Computed values

Within rev-vdW-DF2, the PF3/Rh(111) adsorption system is found to have an adsorption zero-point energy difference, adsorbed minus free state of 0.05 eV, a Bader charge on the adsorbate (net) of 0.08 e, a ΔΦ_ads at an area of 1.01 nm² per adsorbate of 0.09 eV and a maximum harmonic vibrational wavenumber of the adsorbate of 822 cm⁻¹.
SiI2 on the Si-terminated (021) facet of TiSi2 in the C49 structure (axis convention a < c < b) was studied in rev-vdW-DF2 (remark: an adsorbate has partly split; some starts fell apart, so it may be short-lived), where its adsorption zero-point energy difference, adsorbed minus free state equals 0.03 eV, its Bader charge on the adsorbate (net) equals -0.41 e, its ΔΦ_ads at an area of 1.36 nm² per adsorbate equals -0.24 eV and its maximum harmonic vibrational wavenumber of the adsorbate equals 401 cm⁻¹.
Within rev-vdW-DF2, RhH(PF3)4 on Al/Rh-terminated RhAl(110) is found to have an adsorption zero-point energy difference, adsorbed minus free state of 0 eV, a Bader charge on the adsorbate (net) of -0.17 e, a ΔΦ_ads at an area of 1.77 nm² per adsorbate of -0.13 eV and a maximum harmonic vibrational wavenumber of the adsorbate of 1744 cm⁻¹.
the Si-terminated MoSi2(10-11) slab (hexagonal bulk structure) with CH3Br adsorbed was studied in rev-vdW-DF2, where its adsorption zero-point energy difference, adsorbed minus free state equals 0.02 eV, its Bader charge on the adsorbate (net) equals 0.04 e, its ΔΦ_ads at an area of 1.07 nm² per adsorbate equals -0.45 eV and its maximum harmonic vibrational wavenumber of the adsorbate equals 3101 cm⁻¹.
CH3NC(CH3)NCH2 adsorbed at the Ru/Si-terminated (110) face of CsCl-type RuSi was studied in rev-vdW-DF2, where its adsorption zero-point energy difference, adsorbed minus free state equals 0.08 eV, its Bader charge on the adsorbate (net) equals -0.82 e, its ΔΦ_ads at an area of 0.97 nm² per adsorbate equals -1.31 eV and its maximum harmonic vibrational wavenumber of the adsorbate equals 3061 cm⁻¹.
Within rev-vdW-DF2, Ru(dmpd)2 adsorbed on Ru(10-11) (dmpd: 2,4-dimethylpentadienyl) is found to have an adsorption zero-point energy difference, adsorbed minus free state of -0.16 eV, a Bader charge on the adsorbate (net) of -0.16 e, a ΔΦ_ads at an area of 1.59 nm² per adsorbate of -1.34 eV and a maximum harmonic vibrational wavenumber of the adsorbate of 3082 cm⁻¹.
HCp adsorbed on the nickel (111) surface was studied in rev-vdW-DF2, where its adsorption zero-point energy difference, adsorbed minus free state equals -0.01 eV, its Bader charge on the adsorbate (net) equals -0.24 e, its ΔΦ_ads at an area of 0.85 nm² per adsorbate equals -1.06 eV and its maximum harmonic vibrational wavenumber of the adsorbate equals 3065 cm⁻¹.
SiH4 adsorbed on Si-terminated ZrSi2(021) (axes c < a < b) was studied in rev-vdW-DF2, where its adsorption zero-point energy difference, adsorbed minus free state equals 0.04 eV, its Bader charge on the adsorbate (net) equals -0.06 e, its ΔΦ_ads at an area of 0.92 nm² per adsorbate equals -0.33 eV and its maximum harmonic vibrational wavenumber of the adsorbate equals 2199 cm⁻¹.
Within rev-vdW-DF2, (110)-oriented γ-TiAl with Al(N(CH3)2)2Br adsorbed on its Al-terminated surface is found to have an adsorption zero-point energy difference, adsorbed minus free state of 0.05 eV, a Bader charge on the adsorbate (net) of -1.08 e, a ΔΦ_ads at an area of 1.37 nm² per adsorbate of -0.26 eV and a maximum harmonic vibrational wavenumber of the adsorbate of 3012 cm⁻¹.
MoH2Cp2 adsorbed on Si-terminated Mo5Si3(110) was studied in rev-vdW-DF2, where its adsorption zero-point energy difference, adsorbed minus free state equals 0 eV, its Bader charge on the adsorbate (net) equals 0.12 e, its ΔΦ_ads at an area of 1.68 nm² per adsorbate equals -1.35 eV and its maximum harmonic vibrational wavenumber of the adsorbate equals 3186 cm⁻¹.
SiH3CH3 adsorbed on Si-terminated PtSi(011) (axes b < a < c) was studied in rev-vdW-DF2, where its adsorption zero-point energy difference, adsorbed minus free state equals 0.01 eV, its Bader charge on the adsorbate (net) equals -0.03 e, its ΔΦ_ads at an area of 1.58 nm² per adsorbate equals -0.05 eV and its maximum harmonic vibrational wavenumber of the adsorbate equals 3020 cm⁻¹.
CH3NH2 adsorbed on Al/Ni-terminated NiAl(110) was studied in rev-vdW-DF2, where its adsorption zero-point energy difference, adsorbed minus free state equals 0.08 eV, its Bader charge on the adsorbate (net) equals -0.07 e, its ΔΦ_ads at an area of 0.94 nm² per adsorbate equals -1.06 eV and its maximum harmonic vibrational wavenumber of the adsorbate equals 3356 cm⁻¹.
CH3CHCHC(CH3)O adspecies on the Al termination of RuAl(100) was studied in rev-vdW-DF2, where its adsorption zero-point energy difference, adsorbed minus free state equals 0.02 eV, its Bader charge on the adsorbate (net) equals -1.64 e, its ΔΦ_ads at an area of 1.07 nm² per adsorbate equals 0.24 eV and its maximum harmonic vibrational wavenumber of the adsorbate equals 3020 cm⁻¹.
the BF3/Mo(111) adsorption system was studied in rev-vdW-DF2, where its adsorption zero-point energy difference, adsorbed minus free state equals -0.04 eV, its Bader charge on the adsorbate (net) equals -0.92 e, its ΔΦ_ads at an area of 1.2 nm² per adsorbate equals 0.33 eV and its maximum harmonic vibrational wavenumber of the adsorbate equals 818 cm⁻¹.
Within rev-vdW-DF2, BF3 adsorbed on Ir(111) is found to have an adsorption zero-point energy difference, adsorbed minus free state of 0.01 eV, a Bader charge on the adsorbate (net) of -0.05 e, a ΔΦ_ads at an area of 1.03 nm² per adsorbate of -0.04 eV and a maximum harmonic vibrational wavenumber of the adsorbate of 1390 cm⁻¹.
Within rev-vdW-DF2, atomic I adsorbed on Ni/Si-terminated NiSi(010) (axes b < a < c) is found to have an adsorption zero-point energy difference, adsorbed minus free state of 0.01 eV, a Bader charge on the adsorbate (net) of -0.31 e, a ΔΦ_ads at an area of 1.16 nm² per adsorbate of -0.13 eV and a maximum harmonic vibrational wavenumber of the adsorbate of 98 cm⁻¹.
Within rev-vdW-DF2, SiCl2F2 adspecies on the Si termination of NiSi2(111) is found to have an adsorption zero-point energy difference, adsorbed minus free state of 0.02 eV, a Bader charge on the adsorbate (net) of -0.05 e, a ΔΦ_ads at an area of 1.15 nm² per adsorbate of 0.04 eV and a maximum harmonic vibrational wavenumber of the adsorbate of 943 cm⁻¹.
adsorbed AlH3 on Al-terminated θ-CuAl2(001) was studied in rev-vdW-DF2, where its adsorption zero-point energy difference, adsorbed minus free state equals 0.08 eV, its Bader charge on the adsorbate (net) equals -1.06 e, its ΔΦ_ads at an area of 1.46 nm² per adsorbate equals 0.06 eV and its maximum harmonic vibrational wavenumber of the adsorbate equals 1276 cm⁻¹.
cyclo[CH2CH2CH2CH2CH2] adsorbed on Si-terminated CoSi2(111) was studied in rev-vdW-DF2, where its adsorption zero-point energy difference, adsorbed minus free state equals 0 eV, its Bader charge on the adsorbate (net) equals -0.05 e, its ΔΦ_ads at an area of 1.12 nm² per adsorbate equals -0.12 eV and its maximum harmonic vibrational wavenumber of the adsorbate equals 2993 cm⁻¹.
CH3CHCH2 adsorbed on Cu(111) was studied in rev-vdW-DF2, where its adsorption zero-point energy difference, adsorbed minus free state equals 0.02 eV, its Bader charge on the adsorbate (net) equals 0.02 e, its ΔΦ_ads at an area of 0.9 nm² per adsorbate equals -0.82 eV and its maximum harmonic vibrational wavenumber of the adsorbate equals 3099 cm⁻¹.
Within rev-vdW-DF2, HMe-amd adsorbed on Si-terminated MnP-type RhSi(011) (axes b < a < c) (HMe-amd: N,N'-dimethylacetamidine) is found to have an adsorption zero-point energy difference, adsorbed minus free state of 0.06 eV, a Bader charge on the adsorbate (net) of -0.09 e, a ΔΦ_ads at an area of 1.58 nm² per adsorbate of -1.27 eV and a maximum harmonic vibrational wavenumber of the adsorbate of 3075 cm⁻¹.
Within rev-vdW-DF2, Al(CH3)3 adsorbed on Al-terminated Al3Ti(110) (remark: some starts fell apart, so it may be short-lived) is found to have an adsorption zero-point energy difference, adsorbed minus free state of 0.03 eV, a Bader charge on the adsorbate (net) of -1.03 e, a ΔΦ_ads at an area of 1.4 nm² per adsorbate of -0.22 eV and a maximum harmonic vibrational wavenumber of the adsorbate of 2996 cm⁻¹.
CH3CHCH2 adsorbed on Si-terminated IrSi(011) (axes b < a < c) was studied in rev-vdW-DF2, where its adsorption zero-point energy difference, adsorbed minus free state equals 0.04 eV, its Bader charge on the adsorbate (net) equals -0.70 e, its ΔΦ_ads at an area of 1.57 nm² per adsorbate equals -0.22 eV and its maximum harmonic vibrational wavenumber of the adsorbate equals 2988 cm⁻¹.
Within rev-vdW-DF2, SiH3Cl adspecies on the Si termination of Mo3Si(110) is found to have an adsorption zero-point energy difference, adsorbed minus free state of 0.01 eV, a Bader charge on the adsorbate (net) of -0.44 e, a ΔΦ_ads at an area of 1.35 nm² per adsorbate of 0.21 eV and a maximum harmonic vibrational wavenumber of the adsorbate of 2135 cm⁻¹.